DFT results

Calculations on scheelite-type BaWO4 (I41/a) with HSE06 with spin-orbit coupling where it matters, at 300 K yield an electron density-of-states effective mass (HSE06) of 3.75 mₑ.

Calculations on Ag2MgGeO4 (I-4) with HSE06 with spin-orbit coupling where it matters, at 300 K yield an electron density-of-states effective mass (HSE06) of 0.34 mₑ.

Calculations on wurtzite ZnO (P63mc) with HSE06 with spin-orbit coupling where it matters, at 300 K yield an electron density-of-states effective mass (HSE06) of 0.25 mₑ.

Calculations on Hf3GeO8 (I-42m) with HSE06 with spin-orbit coupling where it matters, at 300 K yield an electron density-of-states effective mass (HSE06) of 3.61 mₑ.

With HSE06 with spin-orbit coupling where it matters, at 300 K, we obtain for Mg2ZnO3 (Cmc21) an electron density-of-states effective mass (HSE06) of 0.35 mₑ.

With HSE06 with spin-orbit coupling where it matters, at 300 K, we obtain for Zn2VN3 (Cmc21) an electron density-of-states effective mass (HSE06) of 0.81 mₑ.

With HSE06 with spin-orbit coupling where it matters, at 300 K, we obtain for MgTiN2 (R-3m) an electron density-of-states effective mass (HSE06) of 1.20 mₑ.

Calculations on In7GaO12 (C2/c) with HSE06 with spin-orbit coupling where it matters, at 300 K yield an electron density-of-states effective mass (HSE06) of 0.23 mₑ.

Calculations on Pb3Mg2O8 (P63mc) with HSE06 with spin-orbit coupling where it matters, at 300 K yield an electron density-of-states effective mass (HSE06) of 0.27 mₑ.

With HSE06 with spin-orbit coupling where it matters, at 300 K, we obtain for YGaN2 (Pna21) an electron density-of-states effective mass (HSE06) of 0.35 mₑ.

With HSE06 with spin-orbit coupling where it matters, at 300 K, we obtain for Mg4TeO7 (F-43m) an electron density-of-states effective mass (HSE06) of 0.33 mₑ.

Calculations on Ga2GeS (I-42d) (carriers: electrons) with HSE06 with spin-orbit coupling where it matters, at 300 K yield an electron density-of-states effective mass (HSE06) of 0.10 mₑ.

Calculations on dolomite-type SrSn(BO3)2 (R-3) with HSE06 with spin-orbit coupling where it matters, at 300 K yield an electron density-of-states effective mass (HSE06) of 0.67 mₑ.

With HSE06 with spin-orbit coupling where it matters, at 300 K, we obtain for Ba2ZnN2 (I4/mmm) an electron density-of-states effective mass (HSE06) of 1.22 mₑ.

Calculations on Sr2GaSbO6 (I4/m) with HSE06 with spin-orbit coupling where it matters, at 300 K yield an electron density-of-states effective mass (HSE06) of 0.29 mₑ.

Calculations on ScAlN2 (Pmc21) with HSE06 with spin-orbit coupling where it matters, at 300 K yield an electron density-of-states effective mass (HSE06) of 0.91 mₑ.

Calculations on BaMgO2 (P3121) with HSE06 with spin-orbit coupling where it matters, at 300 K yield an electron density-of-states effective mass (HSE06) of 0.44 mₑ.

With HSE06 with spin-orbit coupling where it matters, at 300 K, we obtain for LaNb3O9 (C2/m) (carriers: electrons) an electron density-of-states effective mass (HSE06) of 0.76 mₑ.

Calculations on CdZnS2 (P-4m2) (carriers: electrons) with HSE06 with spin-orbit coupling where it matters, at 300 K yield an electron density-of-states effective mass (HSE06) of 0.19 mₑ.

Calculations on Ga2Si2O7 (C2/c) (carriers: electrons) with HSE06 with spin-orbit coupling where it matters, at 300 K yield an electron density-of-states effective mass (HSE06) of 0.41 mₑ.